Simulation summary

AM05 run on In₆Ga₂PNAs₆ (P1) (remark: doubtful: it includes the strain energy of another functional's geometry) finished: formation energy = -0.2 eV/atom
PBEsol run on NaFeH₃ (P6₃/mmc) finished: formation energy = -0.1 eV/atom
PBEsol run on CaMgO₄ (P2₁/c) finished: formation energy = -1.9 eV/atom
r2SCAN run on PbGe₃Si₁₄C₂ (Pm) finished: formation energy = 0.3 eV/atom
BEEF-vdW run on Nb2WS4Se2 (Cm) finished: formation energy = -0.9 eV/atom
PET-OMat-S (machine-learned potential) run on FePdNi₃ (P-1) finished: formation energy = 0.0 eV/atom
HSE06 run on Mn2FeGa (Fm-3m) (remark: doubtful: it includes the strain energy of another functional's geometry) finished: formation energy = 0.2 eV/atom
MACE-MPA-0 (machine-learned potential) run on Cu12InGaSn2 (P-6m2) finished: formation energy = 0.0 eV/atom
PBEsol run on Ti₅Te (Cmmm) finished: formation energy = -0.2 eV/atom
PBEsol run on Sc₃RhCo₂ (P4/mmm) finished: formation energy = -0.6 eV/atom
vdW-DF3-opt2 run on Hf₂Zr₂SiC₂ (Cmcm) finished: formation energy = -0.9 eV/atom
LDA run on WSSe (Pnma) (remark: doubtful: it includes the strain energy of another functional's geometry) finished: formation energy = -0.8 eV/atom
HSE06 run on Ga₂AlAsSb₂ (C222) finished: formation energy = -0.3 eV/atom
r2SCAN+rVV10 run on RuCo₂Ni₂Al₅ (Amm2) (remark: doubtful: it includes the strain energy of another functional's geometry) finished: formation energy = -0.6 eV/atom
BEEF-vdW run on Ti₄WCo₃ (P4/mmm) (remark: doubtful: it includes the strain energy of another functional's geometry) finished: formation energy = -0.3 eV/atom
MS-B86bl run on Hg2SiGeS2 (Pc) finished: formation energy = 0.0 eV/atom
r2SCAN run on Nb₂PdPtGe₂ (Pmc2₁) finished: formation energy = -0.6 eV/atom
LDA run on Pt₃NiS₈ (R-3m) (remark: doubtful: it includes the strain energy of another functional's geometry) finished: formation energy = -0.5 eV/atom
optB86b-vdW run on BaMg₂S₃ (Immm) (remark: doubtful: it includes the strain energy of another functional's geometry) finished: formation energy = -1.8 eV/atom
r2SCAN run on ordered YCuGe₀.₅Sn₀.₅ (P3m1) finished: formation energy = -0.7 eV/atom
WC run on Nb₂W₄C₃N₃ (P3m1) (remark: doubtful: it includes the strain energy of another functional's geometry) finished: formation energy = -0.6 eV/atom
r2SCAN run on YLuW₂N₆ (C2/c) finished: formation energy = -1.2 eV/atom
LDA run on ordered Zn₂Si₂Bi₃Sb₀.₅P₀.₅ (P1) (remark: doubtful: it includes the strain energy of another functional's geometry) finished: formation energy = 0.3 eV/atom
r2SCAN+D3(BJ) run on Ti4Nb3 (I4/mmm) finished: formation energy = 0.1 eV/atom
HSE06 run on TaMo3Se8 (Pm) (remark: doubtful: it includes the strain energy of another functional's geometry) finished: formation energy = -0.8 eV/atom
PET-OMAD-S+D3(BJ) (machine-learned potential) run on BiSbTe₃ (R3m) finished: formation energy = -0.2 eV/atom
r2SCAN run on Ti₆SnSb₂ (P-62m) finished: formation energy = -0.4 eV/atom
OFR2 run on Mn₂Pd₃Au₆ (C2/m) (remark: doubtful: it includes the strain energy of another functional's geometry) finished: formation energy = -0.2 eV/atom
MACE-MPA-0 (machine-learned potential) run on Y₃ScAl₂N₆ (C2/m) finished: formation energy = -1.4 eV/atom
HSE06+D3(BJ) run on NbMoS3Se (Cm) (remark: doubtful: it includes the strain energy of another functional's geometry) finished: formation energy = -1.0 eV/atom
HSE06 run on ordered CdS₀.₄Se₀.₆ (I-4m2) finished: formation energy = -0.8 eV/atom
PET-OMAD-S+D3(BJ) (machine-learned potential) run on ordered Ga₀.₅Al₀.₅Se₀.₅S₀.₅ (P3m1) finished: formation energy = -0.7 eV/atom